DFT results

compound	symmetry	system	functional	result
ZrPdSn	P6_3/mmc, no. 194	neutral missing Pd atom, 36-atom cell, from the pure elements	PBEsol	defect formation enthalpy ΔHf 1.66 eV
NbMoN	P3m1, no. 156	(11-20)-oriented surface, 4.6 Å film	PBEsol	surface energy σ 2.62 J/m²